PdCs2S2 (Cmc21, no. 36), (100) surface plane, 5.5 Å film
functional: HSE12+SOC
remark: doubtful: the gap is so narrow that the bands may be crossed or inverted
theoretical E_g^dir: 0.092 eV

FeAs4 (C2/m, no. 12), (110) surface plane, 10.5 Å film
functional: HSE12s
theoretical E_g^dir: 0.587 eV

ZrSSe (Pnma), (010) surface, 3.8 Å film
functional: HSE06 hybrid DFT
theoretical E_g^dir: 2.427 eV

LuScO3 (Pnma), (001) surface, 10.6 Å film
functional: HSE06 hybrid DFT
theoretical E_g^dir: 4.969 eV

cadmium sulphide (Pmmn, no. 59), (010) surface plane, 6.4 Å film
functional: TASK
theoretical E_g^dir: 3.022 eV
experimental value: bulk CdS (hexagonal, P63mc): band gap = 2.42 eV

CaCs2ClI3 (Immm, no. 71)
functional: WC
theoretical E_g^dir: 4.045 eV

AuSrAs (P63/mmc, no. 194), (11-20) surface plane, 4.5 Å film
functional: DFT-LDA
theoretical E_g^dir: 0.927 eV

ScMoO4F (C2/m), (001) surface, 14.8 Å film
functional: HISS
theoretical E_g^dir: 6.167 eV

ordered PbS0.25Se0.75 (C2/m, no. 12)
functional: HSE06 hybrid DFT
theoretical E_g^dir: 0.805 eV

Pt2HfS3Se3 (Cm, no. 8), atomically thin sheet, 2 layers
functional: HSE03
theoretical E_g^dir: 1.369 eV

SiGe2N4 (P21/m, no. 11), (010) surface plane, 4.5 Å film
functional: HSE06@PBE
theoretical E_g^dir: 1.822 eV

ordered Ge0.25Si0.75 (I-42d, no. 122)
functional: HSEsol+SOC
theoretical E_g^dir: 1.087 eV

AgYSe2 (P-3m1, no. 164)
functional: HISS
theoretical E_g^dir: 2.870 eV

OsRuTe4 (P2/m, no. 10), (110) surface plane, 9.6 Å film
functional: HSE06 hybrid DFT
theoretical E_g^dir: 0.951 eV

InTlSe (C2/m, no. 12), (100) surface plane, 5.4 Å film
functional: r2SCAN meta-GGA
theoretical E_g^dir: 1.484 eV

LuRbFr2F6 (Fm-3m, no. 225)
functional: DFT (PBEsol)
theoretical E_g^dir: 5.008 eV

HfS2Br2 (C2/m, no. 12), atomically thin sheet, 1 layer
functional: r2SCAN+D3(BJ)
theoretical E_g^dir: 2.175 eV

WSTe (Pm)
functional: HSE06+D3
theoretical E_g^dir: 1.651 eV
hole effective mass m_h* harmonically averaged over directions: 1.439 mₑ

BaSrSi (F-43m)
functional: DFT-LDA
theoretical E_g^dir: 0.705 eV

PbLaO2Cl (P21/m, no. 11), (001) surface plane, 15.8 Å film
functional: HSE12
theoretical E_g^dir: 4.465 eV

CdC4N2H4Cl2 (C2/m, no. 12), (100) surface plane, 5.8 Å film
functional: HISS
theoretical E_g^dir: 4.262 eV

CsTl2NbTe4 (I-42m), (100) surface, 8.2 Å film
functional: HSE06 hybrid DFT
theoretical E_g^dir: 2.161 eV

Bi2MgSr2 (Cmc21, no. 36), (100) surface plane, 9.7 Å film
functional: HSE06 hybrid DFT
theoretical E_g^dir: 0.713 eV

PdCsCl3 (Ibam, no. 72), (110) surface plane, 8.3 Å film
functional: r2SCAN meta-GGA
theoretical E_g^dir: 1.601 eV